Computed values

| crystal | symmetry | theory | remark | result |
|---|---|---|---|---|
| CdZnSnSe4 | I-4 | r²SCAN | - | hole conductivity effective mass (directional harmonic mean) 0.326 mₑ |
| PbZn2CdSe2Te2 | Cm | r²SCAN | - | hole conductivity effective mass (directional harmonic mean) 0.648 mₑ; G_H 11.29 GPa; isotropic Young's modulus in the Voigt–Reuss–Hill (VRH) scheme 30.23 GPa; largest normal-mode wavenumber at the simulation cell's Brillouin-zone center 222.9 cm^-1; polycrystalline Poisson's ratio ν (Hill average) 0.339; aggregate compressional wave velocity V_P 2.750 km s⁻¹ |
| tetragonal BaMgO2 | #129 | MS2 | doubtful | hole conductivity effective mass (directional harmonic mean) 1.443 mₑ |
| In4Se3S | R3m | optB86b-vdW | - | hole conductivity effective mass (directional harmonic mean) 0.164 mₑ |
| rhombohedral Ba4N2FCl | #166 | GGA-PBEsol | - | hole conductivity effective mass (directional harmonic mean) 2.416 mₑ; G_H 22.09 GPa; isotropic Young's modulus in the Voigt–Reuss–Hill (VRH) scheme 57.64 GPa; elastic tensor component C11 81.33 GPa; elastic tensor component C12 33.55 GPa |
| tetragonal BiGaO2S | #99 | LDA | - | hole conductivity effective mass (directional harmonic mean) 0.659 mₑ; G_H 46.63 GPa; isotropic Young's modulus in the Voigt–Reuss–Hill (VRH) scheme 123.2 GPa; elastic tensor component C11 195.2 GPa; elastic tensor component C12 130.8 GPa |
| trigonal FrCu3S2 | #164 | BLYP+D4+SOC | - | hole conductivity effective mass (directional harmonic mean) 0.730 mₑ; G_H 8.80 GPa; isotropic Young's modulus in the Voigt–Reuss–Hill (VRH) scheme 22.92 GPa; elastic tensor component C11 35.94 GPa; elastic tensor component C12 10.96 GPa |
| hexagonal NaBeAs | #187 | GGA-PBEsol | - | hole conductivity effective mass (directional harmonic mean) 0.513 mₑ; G_H 29.53 GPa; isotropic Young's modulus in the Voigt–Reuss–Hill (VRH) scheme 73.22 GPa; relative energy vs. the P63/mmc polymorph 21.77 meV/atom; polycrystalline Poisson's ratio ν (Hill average) 0.240 |
| orthorhombic Ba4Hf3TiO12 | #38 | r²SCAN | doubtful: two programs disagree under PBEsol | hole conductivity effective mass (directional harmonic mean) 1.348 mₑ |
| trigonal Rb2La2SSe3 | #156 | r²SCAN | - | hole conductivity effective mass (directional harmonic mean) 0.888 mₑ |
| trigonal Hf2TiS3Se3 | #156 | SCAN | - | hole conductivity effective mass (directional harmonic mean) 0.223 mₑ |
| orthorhombic Sn2Ge3SeTe4 | #44 | HSE06 | doubtful: the gap is so narrow that the bands may be inverted | hole conductivity effective mass (directional harmonic mean) 0.116 mₑ |
| monoclinic HfSn5Se12 | #5 | SG4 | doubtful: it relaxed to a cell whose proportions differ from the given one's by over 8% | hole conductivity effective mass (directional harmonic mean) 1.918 mₑ; mixing energy relative to SnSe2 and HfSe2 in the Fdd2 structure 43.66 meV/atom |
| HfZr3F8 | R3m | v2-sregTM | - | hole conductivity effective mass (directional harmonic mean) 1.008 mₑ |
| rhombohedral CaBi2ZrO6 | #146 | r²SCAN | doubtful | hole conductivity effective mass (directional harmonic mean) 3.254 mₑ |
| monoclinic Ba4AsSe2Cl | #10 | LDA | - | hole conductivity effective mass (directional harmonic mean) 0.361 mₑ |